HfTi3Mo2C4N2 (C2) | r2SCAN+SOC (remark: doubtful: it includes the strain energy of another functional's geometry) | mixing energy relative to Hf2MoC2N and Ti2MoC2N in the Imm2 structure: 6.644 meV per atom